Calculated properties

| Formula | Case | Theory | Remark | Result |
|---|---|---|---|---|
| interstitial H in amorphous In-Ga-Zn oxide (In:Ga:Zn = 5:1:6) | Fermi level at the conduction band minimum, against ½H2 | r2SCAN meta-GGA | a learned potential made the glass; not checked against measurements | standard deviation over samples of the formation energy at the most stable site (charge +1) 0.18 eV; standard deviation over samples of the formation energy at the most stable site (charge -1, counting only the hydride at -1) 0.18 eV |
| H interstitial in amorphous In-Ga-Zn-O (In:Ga:Zn = 1:1:4) | EF at the CBM, referenced to ½H2 | HSE06 hybrid DFT | a learned potential made the glass; not checked against measurements | standard deviation over samples of the formation energy at the most stable site (charge +1) 0.14 eV; standard deviation over samples of the formation energy at the most stable site (charge -1, counting only the hydride at -1) 0.23 eV |
| vacant O site in amorphous In–Ga–Zn oxide (In:Ga:Zn = 2:1:1) | EF at the CBM, referenced to ½O2 | HISS | a learned potential made the glass; not checked against measurements | standard deviation over samples of the formation energy at the most stable site (charge +2) 0.13 eV; standard deviation over samples of the formation energy at the most stable site (charge 0) 0.26 eV |
| H interstitial in amorphous In-Ga-Zn-O (In:Ga:Zn = 2:1:3) | EF at the CBM, referenced to ½H2 | HSE06 hybrid DFT | a learned potential made the glass; not checked against measurements | standard deviation over samples of the formation energy at the most stable site (charge +1) 0.16 eV; standard deviation over samples of the formation energy at the most stable site (charge -1, counting only the hydride at -1) 0.14 eV |
| H interstitial in amorphous In-Ga-Zn-O (In:Ga:Zn = 10:1:1) | EF at the CBM, referenced to ½H2 | HSE06 (relaxed in HSE06) | a learned potential made the glass; not checked against measurements | standard deviation over samples of the formation energy at the most stable site (charge +1) 0.11 eV; standard deviation over samples of the formation energy at the most stable site (charge -1, counting only the hydride at -1) 0.16 eV |